Simulation summary

1. vapor-phase oxidative addition (OA) step RhH(PF3)3 + SiH4 → RhH2(SiH3)(PF3)3: ωB97X-D3(BJ) Hirshfeld charge on the Rh in the first reactant -0.06 e, Si-H distance (reacting bond in the second reactant) 1.48 Å, Si-H Mayer bond order (reacting bond in the second reactant) 0.96, Hirshfeld charge on the Si in the second reactant 0.29 e
2. vapor-phase oxidative addition (OA) step Rh(CH2CHCH2)(CO) + H2S → RhH(CH2CHCH2)(SH)(CO): ωB97X-D3(BJ) Hirshfeld charge on the Rh in the first reactant 0.19 e, S-H distance (reacting bond in the second reactant) 1.34 Å, S-H Mayer bond order (reacting bond in the second reactant) 0.99, Hirshfeld charge on the S in the second reactant -0.13 e